Within r2SCAN+rVV10, TaVW in #74 is found to have a magnetic moment per atom of 0.00 μB/atom.
Within DD-r2SCANH with spin-orbit coupling, Na2ZnS2 in Ibam is found to have an Eg^dir − Eg (DD-r2SCANH) of 0.00 eV.
Within r2SCAN, a Ga3In2O12Y3 garnet(110) slab (remark: perhaps lowered by a distortion) is found to have a specific surface energy of 1.83 J/m2.
Ta2V3Si in P63/mmc was studied in r2SCAN, where its formation energy from the elements equals -0.37 eV/atom.
Within r2SCAN+rVV10, GePd5 in #12 is found to have a formation energy from the elements of -0.32 eV/atom.
Within r2SCAN, N3ScY2 in #164 is found to have a volume per atom of 13.6 A^3/atom.
AgIn3P2Se2 in #115 was studied in Boltzmann equation in r2SCAN+rVV10, where its r2SCAN BTE coherent share of κ_lat at 300 K equals 5.47 %, its ratio of κL in the most conductive direction to that in the least conductive at 300 K (Boltzmann transport, r²SCAN) equals 3.24, its r2SCAN BTE phonon thermal conductivity κph in the direction of poorest heat conduction at 300 K equals 0.65 W m⁻¹ K⁻¹, its mean relative phonon linewidth at 300 K (BTE, r2SCAN) equals 3.74 % and its mean phonon thermal conductivity κph at 300 K calculated using r2SCAN with van der Waals corrections equals 1.63 W m⁻¹ K⁻¹.
Within HSE06, Hf(SO4)2 in Pnma is found to have a HSE06 BTE lattice thermal conductivity κL in the best-conducting direction at 300 K of 1.57 W m⁻¹ K⁻¹.
PbTeY2 in #166 (temperature: 300) was studied in r2SCAN+rVV10, where its four-phonon contribution to the total scattering rate of heat-carrying phonons at 300 K (BTE, r2SCAN) equals 9.6 % and its phonon mean-free-path at a normalised accumulated thermal conductivity of 0.5 at 300 K (Peierls–Boltzmann equation, r²SCAN) equals 40.6 nm.
Within r2SCAN+U, CdNi2O6Te in #146 is found to have an elastic shear modulus of 63 GPa and a Young modulus of 169 GPa.
ErNi2P2 in #139 was studied in r2SCAN, where its phonon contribution to the resistivity at T = 300 K along the best-conducting axis equals 13.41 micro-ohm cm.
Within r2SCAN, Au2Sc7Se2 in #44 is found to have a bulk modulus K of 85 GPa.